r2SCAN+rVV10 gives the Al(110) surface carrying 2.2 adsorbed sulfur atoms per nm², with no termination before adsorption (lateral cell area of 0.90 nm²) (remark: this method missed its lab check on level shifts) a work function of 4.31 eV and a change in work function from the unmodified surface of 0.13 eV.
r2SCAN+rVV10 with PBEsol's Born charges and ε∞ gives CaTiO$_3$ (perovskite) ((110) epilayer, biaxial strain 0%, SG P$\bar{1}$, pseudocubic a ≤ b, single domain, T = 0 K, const. strain) (remark: this method missed its lab check; r2SCAN+rVV10 overestimates undoped CaTiO3's permittivity) an out-of-plane differential permittivity averaged over fields from −1 to +1 MV/cm of 199, an induced polarization along the film normal at E = 1 MV/cm of 17.53 μC cm⁻² and a stored energy density at an out-of-plane field of 1 MV/cm of 6.51 J/cm³.